| formula | system | functional | shortest Rh-C distance (centre to ligand) [Å] | longest Rh-C distance (centre to ligand) [Å] | intrinsic atomic orbital charge on the central Rh [e] | Bader charge on the central Rh [e] |
|---|---|---|---|---|---|---|
| gaseous Rh(MeCp)(cod) | cod: 1,5-cyclooctadiene | PBE0-D3(BJ) | 2.097 | 2.271 | 0.72 | 0.48 |